Task: estimate the HSE result for K_Si in diamond cubic Si [#227].
Answer: distance from the K atom to its nearest neighbour, Si (charge +1) 2.98 Å, displacement of the K atom from the lattice site (charge +1) 0.75 Å, distance from the K atom to its nearest neighbour, Si (charge 0) 2.77 Å, displacement of the K atom from the lattice site (charge 0) 1.27 Å, distance from the K atom to its nearest neighbour, Si (charge -1) 2.77 Å and displacement of the K atom from the lattice site (charge -1) 1.29 Å

Task: estimate the HSE result for K_C in 4H-SiC [#186] (at the 2b Wyckoff position with 4 Si nearest neighbours, average distance 1.88 Å).
Answer: distance from the K atom to its nearest neighbour, Si (charge +5) 2.56 Å, displacement of the K atom from the lattice site (charge +5) 0.05 Å, distance from the K atom to its nearest neighbour, Si (charge +4) 2.58 Å, displacement of the K atom from the lattice site (charge +4) 0.03 Å, distance from the K atom to its nearest neighbour, Si (charge +3) 2.60 Å and displacement of the K atom from the lattice site (charge +3) 0.09 Å

Q: What does HSE give for K_i in ordered Ge0.25Si0.75 [#115] (atomically ordered alloy)?
A: The distance from the K atom to its nearest neighbour, Si (charge +1) is 2.59 Å.